Calculated properties

Sn3GeS4, sheet by MACE-MPA-0 (machine-learned potential) => mixing energy relative to isostructural GeS and SnS sheets -5.890 meV per atom